TASK gives a missing O atom near the interface of SiO2 on a relaxed Si0.25Ge0.75(001) substrate (3.1 Å into the amorphous SiO2 from interface 1, at a site bonded to 2 Si) (remark: one site in one model; shallow levels aren't counted) a q (E_VBM ≤ E_F ≤ E_CBM, Si0.25Ge0.75) of 0.00 e.